Simulation summary

r2SCAN meta-GGA predicts that Ru_{Y} in YAG (Al5Y3O12) [Ia-3d] has a ruthenium Bader net charge at a total defect charge of +2 of 1.95 e, a ruthenium Bader net charge at a total defect charge of -1 of 1.27 e, a ruthenium Bader net charge at a total defect charge of -2 of 0.66 e and a ruthenium Bader net charge at a total defect charge of -3 of 0.24 e.
r2SCAN meta-GGA predicts that Ru on Al's site in InAl7N8 [Cm] (an ordered alloy, on the 4b site with 4 N neighbours at a mean 1.90 Å) has a ruthenium Bader net charge at a total defect charge of +3 of 1.62 e, a ruthenium Bader net charge at a total defect charge of +2 of 1.45 e, a ruthenium Bader net charge at a total defect charge of +1 of 1.25 e, a ruthenium Bader net charge at a total defect charge of 0 of 1.01 e and a ruthenium Bader net charge at a total defect charge of -2 of 0.39 e.
r2SCAN meta-GGA predicts that Ru on Hf's site in monoclinic HfO2 [P21/c] has a ruthenium Bader net charge at a total defect charge of -4 of 0.40 e.
r2SCAN meta-GGA gives Ru_{Zr} in ZrO2 [Pca2_1] a ruthenium Bader net charge at a total defect charge of +4 of 2.46 e, a ruthenium Bader net charge at a total defect charge of +3 of 2.37 e, a ruthenium Bader net charge at a total defect charge of +2 of 2.24 e, a ruthenium Bader net charge at a total defect charge of +1 of 2.15 e, a ruthenium Bader net charge at a total defect charge of 0 of 1.88 e and a ruthenium Bader net charge at a total defect charge of -1 of 1.56 e.